compound; symmetry; system; functional; result
Ir3InB (iridium indium boride); Pm-3m; -; r2SCAN; "calculated density 16.44 g/cm^3; energy above the convex hull of competing phases 106 meV per atom; E_coh 6.12 eV/atom; electronic density of states at the Fermi level N(EF) 0.44 per eV per atom"
Al1 Li1 N4 V1 Y1; I-4; -; r2SCAN; average volume per atom 11.7 Å^3/atom
Ga4 Ge3 Se4 Si1; R-3m; -; r2SCAN+D4; average volume per atom 23.9 Å^3/atom
CsVN2; Immm; -; r2SCAN; "calculated density 3.85 g/cm^3; energy above the convex hull of competing phases 143 meV per atom; E_coh 4.55 eV/atom"
Ba1 In1 O6 Sb1 Sr1; R3; -; HSE06; formation enthalpy -2.19 eV/atom
CsMnCrF7 (cesium manganese chromium fluoride); C2; anion: F; r2SCAN+U; reaction energy for hydrolysis to HF 0.24 eV per H₂O
Li2HgTe2; Fdd2; (110) surface; r2SCAN+rVV10; surface energy γ 0.31 J m⁻²
B2 O47 Si18 Zn8; C2; -; r2SCAN; average volume per atom 13.9 Å^3/atom
divanadium carbide; Pbcn; spin-orbit: if heavy; phonons alone in r2SCAN, at 300 K; "r2SCAN electron-phonon resistivity at 300 K, SOC-corrected where applicable 49.83 uOhm cm; r2SCAN electron mean free path at 300 K, including any spin-orbit correction 4.4 nm"
tungsten sulfoselenide; P63mc; -; HSE06+D3; magnetic moment per atom 0.00 μB/atom
Ti5N4; I4/m; -; r2SCAN; "calculated density 5.19 g/cm^3; energy above the convex hull of competing phases 13 meV per atom; E_coh 6.54 eV/atom; electronic density of states at the Fermi level N(EF) 0.47 per eV per atom"
LaPb3O (lanthanum lead oxide); P4/nmm; -; r2SCAN; "calculated density 9.48 g/cm^3; energy above the convex hull of competing phases 31 meV per atom; E_coh 4.42 eV/atom; electronic density of states at the Fermi level N(EF) 0.33 per eV per atom"
Fe4 Ge1 Si1 V2; Pmmm; -; r2SCAN; "calculated density 7.25 g/cm^3; energy above the convex hull of competing phases 39 meV per atom; E_coh 4.82 eV/atom; electronic density of states at the Fermi level N(EF) 0.62 per eV per atom"
PtCrNbO6; P312; -; r2SCAN; K0 253 GPa
K3NaTa4O12; Im-3m; -; r2SCAN; "calculated density 6.96 g/cm^3; energy above the convex hull of competing phases 7 meV per atom; E_coh 6.39 eV/atom"
inverse trirutile V2WO6; -; -; HSE06; theoretical bandgap 2.12 eV
F3 N1 Zn3; Pm-3m; temperature: 300; Boltzmann equation in r2SCAN; "r2SCAN direction-averaged lattice thermal conductivity κL at 300 K 5.7 W m⁻¹ K⁻¹; minimum principal component of κph(300 K) from the BTE at the r²SCAN level 5.74 W m⁻¹ K⁻¹; ratio of largest to smallest principal lattice thermal conductivity at 300 K from the phonon Boltzmann equation at the r²SCAN level 1.00; average relative linewidth ⟨Γ/ω⟩ at 300 K from the r2SCAN phonon Boltzmann equation 5.60 %; off-diagonal share of the lattice thermal conductivity at 300 K from r2SCAN Boltzmann transport 11.00 %"
S; R-3; (10-10) surface; r2SCAN+rVV10; surface energy γ 0.20 J m⁻²
LaY3Rh3PtSbTe3; P63mc; -; r2SCAN+rVV10; average volume per atom 23.4 Å^3/atom
Be5Te4S; I-4; -; an optimally tuned hybrid (PBE-based, with a spin-orbit correction); excess of the minimum direct energy gap over Eg as predicted by the optimally tuned hybrid 0.59 eV
kesterite Cu2BeSnSe4; -; -; r2SCAN; formation enthalpy -0.49 eV/atom
Ti3Nb3SbTe13; R3m; temperature: 600, bands: hse06, carriers: holes, doping: 21; phonons at Γ and the response to a field (r2SCAN+rVV10); "AMSET input static dielectric constant ε0 26.6; effective polar optical phonon energy 20 meV"
NbMo2C2 (niobium molybdenum carbide); R-3m; spin-orbit: if heavy; isotropic Eliashberg theory in r2SCAN; superconducting transition temperature from isotropic Eliashberg theory 8.9 K
GaHf2NbO8; I-42m; (100) surface; PBEsol; surface energy γ 1.34 J m⁻²